* Mo2 N1 O5 Pb2 (space group P4/mmm, #123): DFT-r2SCAN ΔEf -1.47 eV per atom
* NaAu3HfTe4 (space group P-43m): DD-PBE0 computed band-gap energy 1.11 eV